DFT results

Heusler HfRu2Sn (Fm-3m, #225) was studied in r²SCAN+SOC, where its cell volume per atom equals 16.4 A^3/atom.